Calculations on a neutral phosphorus-on-arsenic antisite defect (P$_\text{As}$) (next to 4 Al) in trigonal Al$_{2}$GaPAs$_{2}$ (space group P3m1) (24-atom cell) with HSE06@PBE yield a calculated largest energy gap near the Fermi level of 1.958 eV and a calculated highest occupied to lowest unoccupied eigenvalue gap of 1.958 eV.